{"compound": "ScBi2SbTe6", "system": "Ga replacing Bi (Ga_Bi) (site 2 of 2) in a sheet, substituted fraction x = 1/4", "method": "WC", "remark": "doubtful", "EA [eV]": 4.37}
{"compound": "Ga5PAs2Sb2", "space_group": "No. 160", "system": "(11-20)-oriented surface, 8.2 Å thick film", "method": "PW91", "EA [eV]": 4.04}
{"compound": "InTe", "space_group": "No. 140", "system": "(101)-oriented surface, 5.4 Å thick film", "method": "DFT-PBEsol", "EA [eV]": 4.14}
{"compound": "Sn2PtSSe5", "system": "2D form", "method": "DFT-PBEsol", "remark": "doubtful", "EA [eV]": 4.72}
{"compound": "SnO2", "space_group": "No. 152", "system": "(0001)-oriented surface, 10.4 Å thick film", "method": "DFT-PBE", "EA [eV]": 5.88, "experiment": "SnO2 (P42/mnm): electron affinity 4.8 eV"}
{"compound": "Ge2N2O", "space_group": "No. 36", "system": "(010)-oriented surface, 11.7 Å thick film", "method": "DFT-PBE", "EA [eV]": 4.90}
{"compound": "WMoO6", "space_group": "No. 38", "system": "2D form, number of layers: 1", "method": "DFT-r2SCAN", "remark": "doubtful", "EA [eV]": 8.05}
{"compound": "Mg5Se2Te3", "space_group": "No. 12", "system": "(100)-oriented surface, 18.3 Å thick film", "method": "DFT-PBEsol", "EA [eV]": 4.09}
{"compound": "CsCd4P3", "space_group": "No. 166", "system": "(11-20)-oriented surface, 10.9 Å thick film", "method": "PBE+D3(BJ)", "EA [eV]": 3.40}
{"compound": "Sb6Se2Te7", "space_group": "No. 12", "system": "2D form, N = 2 layers", "method": "rev-vdW-DF2", "EA [eV]": 4.70}
{"compound": "AlN", "system": "(11-20) thin film, thickness ≈ 8 Å, In substituted for the outermost Al", "method": "vdW-DF-cx", "EA [eV]": 3.96}
{"compound": "In6SbAs2P3", "space_group": "No. 157", "system": "(10-10)-oriented surface, 19.5 Å thick film", "method": "DFT-PBE", "EA [eV]": 4.38}